Calculated properties

According to transition-state theory on rev-vdW-DF2//r2SCAN+rVV10, Mo(CO)6 adsorbed on a full inhibitor layer of acetic acid (bound by AcOH → C2H3O* + O* + ½ H2; 3.9 per nm²), less one molecule per cell, on bare Mo(110) slab (10 Pa gas pressure, 1.54 nm² cell) (remark: not checked against measurements; with estimated vibrations) has a log10(θ) at adsorption-desorption equilibrium for the intact molecule, 250 °C, reactions ignored of -7.3.
According to optB88-vdW//r2SCAN+rVV10, MoO2Cl2 adsorbed on a full inhibitor layer of p-toluidine (bound by toluidine → C7H8N* + ½ H2; 5.6 per nm²), less one molecule per cell, on bare TiN(100) (1.78 nm² cell) (remark: not checked against measurements; it binds more strongly between the inhibitors) has a molecular E_ads, negative for exothermic adsorption of -0.65 eV.
According to transition-state theory on r2SCAN+rVV10, the reaction HfCp(NMe2)3 → Hf(C5H5)(NMe2)2* + NMe2* (HfCp(NMe2)3 = (cyclopentadienyl)tris(dimethylamido)hafnium) on clean a-HfO2 surface (10 Pa gas pressure, 1.19 nm² cell) (remark: this method missed its lab check on sticking probabilities; crowded by its periodic images; one patch of a glass that a learned potential made) has a log10(net TOF / s⁻¹) at 150 °C, without competing reactions of 4.1, a log10(net TOF / s⁻¹) at 250 °C, without competing reactions of 4.1, a log10(net TOF / s⁻¹) at 350 °C, without competing reactions of 4.0 and a log10(net TOF / s⁻¹) at 450 °C, without competing reactions of 4.0.
At the transition-state theory on optB88-vdW//r2SCAN+rVV10 level, the reaction O-H* + MoCl5 → O-MoCl4* + HCl on GaN(0001) with 75% of the surface Ga atoms bearing OH and 25% bearing H2O (10 Pa gas pressure, 1.05 nm² cell) (remark: r2SCAN+rVV10 missed its lab check on sticking probabilities; a higher saddle may lie on the way; a lower, reacted state exists; includes a surface proton's move; other bonds change too; the polar slab has an unscreened field; the slab has a lower form) shows a log10(net TOF / s⁻¹) at 150 °C, without competing reactions of -0.6, a log10(net TOF / s⁻¹) at 250 °C, without competing reactions of 1.9, a log10(net TOF / s⁻¹) at 350 °C, without competing reactions of 2.6 and a log10(net TOF / s⁻¹) at 450 °C, without competing reactions of 1.8.